Calculated properties

Crystal & Symmetry & Case & Method & Result \\
\hline
intermetallic Y$_5$Au$_2$ & C2/c, No. 15 & - & r²SCAN & Au-site V$_{zz}$ 19.2 ×10²¹ V/m²; EFG asymmetry (Au) 0.81; magnitude of C$_Q$(Au) 254 MHz; highest NQR transition frequency for Au 140 MHz \\
LaGa$_3$B$_4$O$_{12}$ & R32, No. 155 & conduction electrons & HSE06 with spin–orbit coupling & thermoelectric power at 600 K and a carrier density of 1e+18 cm⁻³ -619 μV K⁻¹; thermoelectric power at 600 K and a carrier density of 1e+19 cm⁻³ -423 μV K⁻¹; thermoelectric power at 600 K and a carrier density of 1e+20 cm⁻³ -240 μV K⁻¹; thermoelectric power at 600 K and a carrier density of 1e+21 cm⁻³ -86 μV K⁻¹ \\